Simulation summary

Crystal	Symmetry	Case	Theory	Result
zinc(II) oxide	P6$_3$mc, hexagonal	+1% biaxial strain in the (11-20) plane, other dimensions held	r2SCAN+D4	elastic strain energy 2.418 meV atom⁻¹; mean biaxial stress (tension positive) 3.241 GPa
CdFrCl$_3$	Pm-3m, cubic	+2.25% shear strain between [110] and [001]	GGA-PBEsol	elastic strain energy 0.639 meV atom⁻¹; tangential stress 0.324 GPa